| compound | theory | formation energy [eV/atom] |
|---|---|---|
| thortveitite-type dicalcium diarsenate | r²SCAN | -2.27 |